Simulation summary

Compound  System  Theory  Remark  Monolayer thickness (from the uncoated surface's top atom to the molecules', not counting H) [Å]
unmodified copper (100)  ordered monolayer of the phosphonic acid C8H19O3P (R-PO(OH)2 → RPO3* + H2, R = octyl), 5.26 molecules/nm², 2 per cell  rev-vdW-DF2  this kind of calculation missed its lab check  11.5
bare W(110)  ordered monolayer of the amine C18H39N (R-NH2 → RNH2*, R = octadecyl), 4.04 molecules per nm², 2 per cell  rev-vdW-DF2  this kind of calculation missed its lab check  17.9
clean (001) surface of monoclinic WO3  ordered monolayer of the thiol C18H38S (R-SH → RS* + H*, R = octadecyl, H* on a surface anion), 3.69 molecules/nm², 2 per cell  rev-vdW-DF2  this kind of calculation missed its lab check; protons moved, so the layer isn't quite the equation's product  15.6
bare anatase TiO2(101)  ordered monolayer of the thiol C11H22S (R-SH → RS* + H*, R = undec-10-enyl, H* on a surface anion), 3.45 molecules per nm², 2 per cell  rev-vdW-DF2  this kind of calculation missed its lab check; protons moved, so the layer isn't quite the equation's product  10.2
bare Mo(110)  ordered monolayer of the alkyne C8H6 (R-C≡CH → RCC* + ½ H2, R = phenyl), 4.09 molecules per nm², 2 per cell  rev-vdW-DF2  this kind of calculation missed its lab check  5.7
clean (-111) surface of monoclinic HfO2  ordered monolayer of the phosphonic acid C18H39O3P (R-PO(OH)2 → RPO3H* + H*, R = octadecyl, H* on a surface anion), 4.58 molecules/nm², 2 per cell  rev-vdW-DF2  this kind of calculation missed its lab check; a proton has passed between the heads, so the equation gives their average form  20.5
α-quartz SiO2(0001) with a surface concentration of geminal silanols of 9.7 × 10¹⁴ cm⁻²  ordered monolayer of the silanetriol C6H8O3Si (O-H* + R-Si(OH)3 → O-Si(OH)2R* + H2O, R = phenyl), 4.87 molecules/nm², 2 per cell  rev-vdW-DF2  this kind of calculation missed its lab check; the silanes aren't cross-linked; includes a rearrangement of the surface  6.1
bare (111)-oriented Cu2O surface  ordered monolayer of the amine C12H27N (R-NH2 → RNH2*, R = dodecyl), 3.23 molecules/nm², 1 per cell  rev-vdW-DF2  this kind of calculation missed its lab check; a non-stoichiometric surface may be more stable; includes a rearrangement of the surface  10.4
bare α-Al2O3(0001) slab  ordered monolayer of the phosphonic acid C12H27O3P (R-PO(OH)2 → RPO3H* + H*, R = dodecyl, H* on a surface anion), 5.11 molecules/nm², 1 per cell  rev-vdW-DF2  this kind of calculation missed its lab check; protons moved, so the layer isn't quite the equation's product; includes a rearrangement of the surface  16.0
bare rutile SnO2(110)  ordered monolayer of the thiol C8H18S (R-SH → RS* + H*, R = octyl, H* on a surface anion), 2.33 molecules per nm², 1 per cell  rev-vdW-DF2  this kind of calculation missed its lab check; sensitive to the slab's thickness  5.5
unmodified iridium (111)  ordered monolayer of the thiol C8H18S (R-SH → RS* + ½ H2, R = octyl), 3.93 molecules/nm², 1 per cell  rev-vdW-DF2  this kind of calculation missed its lab check  9.0
bare (100)-oriented TiN surface  ordered monolayer of the phosphonic acid C12H27O3P (R-PO(OH)2 → RPO3* + H2, R = dodecyl), 4.48 molecules/nm², 2 per cell  rev-vdW-DF2  this kind of calculation missed its lab check  14.9
unmodified ruthenium (0001)  ordered monolayer of the sulfonic acid C18H38O3S (R-SO3H → RSO3* + ½ H2, R = octadecyl), 3.17 molecules/nm², 1 per cell  rev-vdW-DF2  this kind of calculation missed its lab check  15.9
unmodified silver (111)  ordered monolayer of the carboxylic acid C13H26O2 (R-COOH → RCOO* + ½ H2, R = dodecyl), 3.97 molecules/nm², 2 per cell  rev-vdW-DF2  this kind of calculation missed its lab check  13.5
4H-SiC(0001), with one OH on each top Si atom  ordered monolayer of the silanetriol C8H20O3Si (O-H* + R-Si(OH)3 → O-Si(OH)2R* + H2O, R = octyl), 3.49 molecules/nm², 2 per cell  rev-vdW-DF2  this kind of calculation missed its lab check; on the hexagonally stacked one of this polytype's two terraces; the silanes aren't cross-linked  9.7
bare monoclinic ZrO2(-111)  ordered monolayer of the amine C18H39N (R-NH2 → RNH2*, R = octadecyl), 4.51 molecules per nm², 2 per cell  rev-vdW-DF2  this kind of calculation missed its lab check  18.7